Calculated properties

[HISS] interstitial H in amorphous In-Hf oxide (In:Hf = 5:1), 155-atom sample no. 2, Fermi level at the conduction band minimum, against ½H2 (remark: a learned potential made the glass; not checked against measurements): E_form (q = +1, most stable site) = -0.69 eV, ΔE_f(q = -1) at the lowest-energy site, with q = -1 limited to the hydride = 0.55 eV, energy of formation at the most favourable site as a hydroxyl group with two neighbouring trapped electrons (charge -1) = 0.38 eV
[DFT (r2SCAN)] H at an interstitial site in amorphous In-Sn-Zn oxide (In:Sn:Zn = 1:1:1 at. ratio), simulation cell of 150 atoms, sample ID 4, Fermi level at the conduction band bottom, energies vs. ½H2 (remark: a learned potential made the glass; not checked against measurements; the trap may ionise in a larger cell): energy of formation at the most favourable site as a hydroxyl group with two neighbouring trapped electrons (charge -1) = 0.48 eV
[HSE06 (relaxed in HSE06)] H at an interstitial site in amorphous In-Hf-Zn oxide (In:Hf:Zn = 3:1:2 at. ratio), simulation cell of 145 atoms, sample ID 1, Fermi level at the conduction band bottom, energies vs. ½H2 (remark: a learned potential made the glass; not checked against measurements): E_form (q = +1, most stable site) = -0.75 eV, ΔE_f(q = -1) at the lowest-energy site, with q = -1 limited to the hydride = 0.09 eV, energy of formation at the most favourable site as a hydroxyl group with two neighbouring trapped electrons (charge -1) = -0.68 eV
[HISS] hydrogen interstitial defect in a-In-Ga-O, In/Ga = 3/1, simulation cell of 180 atoms, sample ID 6, Fermi level at the conduction band bottom, energies vs. ½H2 (remark: a learned potential made the glass; not checked against measurements): E_form (q = +1, most stable site) = -0.79 eV
[DD-PBE0] interstitial H in amorphous In2O3 (in cells of 150 atoms), simulation cell of 150 atoms, sample ID 6, Fermi level at the conduction band bottom, energies vs. ½H2 (remark: a learned potential made the glass; not checked against measurements): E_form (q = +1, most stable site) = -1.56 eV, ΔE_f(q = -1) at the lowest-energy site, with q = -1 limited to the hydride = 0.68 eV, energy of formation at the most favourable site as a hydroxyl group with two neighbouring trapped electrons (charge -1) = -0.13 eV
[DFT (r2SCAN)] H at an interstitial site in amorphous In-Si-Zn oxide (In:Si:Zn = 3:1:2 at. ratio), simulation cell of 145 atoms, sample ID 6, Fermi level at the conduction band bottom, energies vs. ½H2 (remark: a learned potential made the glass; not checked against measurements): E_form (q = +1, most stable site) = -1.02 eV, ΔE_f(q = -1) at the lowest-energy site, with q = -1 limited to the hydride = 0.69 eV
[hybrid DFT (HSE06)] H at an interstitial site in amorphous In-Ga-Sn oxide (In:Ga:Sn = 4:1:1 at. ratio), simulation cell of 155 atoms, sample ID 2, Fermi level at the conduction band bottom, energies vs. ½H2 (remark: a learned potential made the glass; not checked against measurements; includes a lasting rearrangement of the glass): energy of formation at the most favourable site as a hydroxyl group with two neighbouring trapped electrons (charge -1) = -0.43 eV
[HISS] interstitial H in amorphous In-Ga oxide (In:Ga = 1:1), 180-atom sample no. 1, Fermi level at the conduction band minimum, against ½H2 (remark: a learned potential made the glass; not checked against measurements): E_form (q = +1, most stable site) = -1.14 eV
[DD-PBE0] H at an interstitial site in amorphous In-Al-Zn oxide (In:Al:Zn = 3:1:2 at. ratio), simulation cell of 154 atoms, sample ID 6, Fermi level at the conduction band bottom, energies vs. ½H2 (remark: a learned potential made the glass; not checked against measurements; includes a lasting rearrangement of the glass): energy of formation at the most favourable site as a hydroxyl group with two neighbouring trapped electrons (charge -1) = -0.41 eV
[DD-PBE0] H at an interstitial site in amorphous In-Ga-Mg oxide (In:Ga:Mg = 1:1:1 at. ratio), simulation cell of 154 atoms, sample ID 6, Fermi level at the conduction band bottom, energies vs. ½H2 (remark: a learned potential made the glass; not checked against measurements; includes a lasting rearrangement of the glass): energy of formation at the most favourable site as a hydroxyl group with two neighbouring trapped electrons (charge -1) = -1.27 eV
[HISS] vacant O site in amorphous In–Ga–Zn oxide (In:Ga:Zn = 4:1:1), simulation cell of 174 atoms, sample ID 7, Fermi level at the conduction band bottom, energies vs. ½O2 (remark: a learned potential made the glass; not checked against measurements): E_form (q = +2, most stable site) = 2.42 eV
[DFT (r2SCAN)] hydrogen interstitial defect in a-In-Sn-O, In/Sn = 9/1, simulation cell of 153 atoms, sample ID 4, Fermi level at the conduction band bottom, energies vs. ½H2 (remark: a learned potential made the glass; not checked against measurements): E_form (q = +1, most stable site) = -1.55 eV, ΔE_f(q = -1) at the lowest-energy site, with q = -1 limited to the hydride = 1.36 eV
[HISS] interstitial H in amorphous In-Ga-Zn oxide (In:Ga:Zn = 1:4:1), 174-atom sample no. 4, Fermi level at the conduction band minimum, against ½H2 (remark: a learned potential made the glass; not checked against measurements): ΔE_f(q = -1) at the lowest-energy site, with q = -1 limited to the hydride = 0.26 eV